{"formula": "Fe3 Mn3 Pd1 Pt1", "sg": "P4mm", "case": "in the Mn3Fe3PtNi lattice", "xc": "r2SCAN meta-GGA", "mean distance to the nearest neighbour [Å]": 2.606, "mean distance from the Pd site to its 12 nearest neighbours [Å]": 2.685}
{"formula": "Co2 Ga3 Mn1", "sg": "P4/mmm", "case": "in the MnCo2Al3 lattice", "xc": "DFT (PBEsol)", "mean distance to the nearest neighbour [Å]": 2.460, "mean distance from the Ga site to its first shell of neighbours [Å]": 2.608}
{"formula": "Cu2 Pd4 Si1 Y1", "sg": "R-3m", "case": "+1.5% biaxial strain in (0001), no Poisson relaxation", "xc": "r2SCAN meta-GGA", "mean distance to the nearest neighbour [Å]": 2.544, "shortest distance from Si to its first shell of neighbours [Å]": 2.318, "longest distance from Si to its first shell of neighbours [Å]": 2.661}
{"formula": "KNaSrCaI6", "sg": "R3", "case": "+2% uniaxial strain along [11-20], other dimensions held", "xc": "DFT (PBEsol)", "mean distance to the nearest neighbour [Å]": 3.181, "shortest distance from K to its first shell of neighbours [Å]": 3.420, "longest distance from K to its first shell of neighbours [Å]": 3.606}
{"formula": "LaAg3Sb2", "sg": "P-3m1", "case": "+3.38% shear strain between [1-100] and [11-20]", "xc": "r2SCAN meta-GGA", "mean distance to the nearest neighbour [Å]": 2.885, "shortest distance from La to its first shell of neighbours [Å]": 3.227, "longest distance from La to its first shell of neighbours [Å]": 3.298}
{"formula": "C5 Mo2 W1 Zr2", "sg": "R3m", "case": "in the WTi2Mo2C5 lattice", "xc": "r2SCAN meta-GGA", "mean distance to the nearest neighbour [Å]": 2.155, "mean distance from the Zr site to its 6 nearest neighbours [Å]": 2.236}
{"formula": "10H-zinc(II) sulfide", "case": "sheared by +1.5% between the [11-20] and [1-100] axes", "xc": "r2SCAN meta-GGA", "mean distance to the nearest neighbour [Å]": 2.330, "shortest distance from S to its first shell of neighbours [Å]": 2.329, "longest distance from S to its first shell of neighbours [Å]": 2.339}
{"formula": "Se5 Ti3", "sg": "C2/c", "case": "+3.6% [010] uniaxial strain, lateral dimensions fixed", "xc": "r2SCAN meta-GGA", "mean distance to the nearest neighbour [Å]": 2.543, "shortest distance from Se to its first shell of neighbours [Å]": 2.525, "longest distance from Se to its first shell of neighbours [Å]": 2.685}
{"formula": "Cu1 Ni1 Pd1 Sn1", "sg": "Pmmm", "case": "sheared by +3.6% between the [001] and [010] axes", "xc": "r2SCAN meta-GGA", "mean distance to the nearest neighbour [Å]": 2.666, "shortest distance from Cu to its first shell of neighbours [Å]": 2.666, "longest distance from Cu to its first shell of neighbours [Å]": 2.796}
{"formula": "In3Ga2As5", "sg": "C2", "case": "+2.4% biaxial strain in the (100) plane, other dimensions held", "xc": "r2SCAN meta-GGA", "mean distance to the nearest neighbour [Å]": 2.556, "shortest distance from As to its first shell of neighbours [Å]": 2.505, "longest distance from As to its first shell of neighbours [Å]": 2.693}
{"formula": "C1 O1 V2", "sg": "P63/mmc", "case": "sheared by +1.2% between the [0001] and [1-100] axes", "xc": "r2SCAN meta-GGA", "mean distance to the nearest neighbour [Å]": 2.036, "shortest distance from V to its first shell of neighbours [Å]": 1.987, "longest distance from V to its first shell of neighbours [Å]": 2.226}
{"formula": "Bi1 Ga2 Mg5", "sg": "I4/mmm", "case": "+1.6% biaxial strain in (001), no Poisson relaxation", "xc": "r2SCAN meta-GGA", "mean distance to the nearest neighbour [Å]": 3.131, "shortest distance from Mg to its first shell of neighbours [Å]": 3.131, "longest distance from Mg to its first shell of neighbours [Å]": 3.202}